DFT results

crystal  system  theory  remark  shift in Se 3d5/2 core ionisation energy (binding energy plus adsorbate-free surface work function) relative to selenium attached to 2 H in H$_2$Se gas [eV]  initial-state Se 3d5/2 binding energy shift (vs. Se bound to 2 H in gaseous H$_2$Se, work function of the adsorbate-free surface added) [eV]  final-state (FS) term of the Se 3d5/2 CLS (ref. Se bound to 2 H in H$_2$Se gas, adsorbate-free surface WF added) [eV]
clean W(110)  Se atom (bonded to 4 W of the surface) of reacted H2Se (split into Se (on W) and 2 × H (on W)), coverage 0.88 × 10¹⁴ cm⁻²  r²SCAN ΔSCF on r²SCAN+rVV10 geometries  not checked against measurements; other products may be lower  -3.20  0.89  -4.09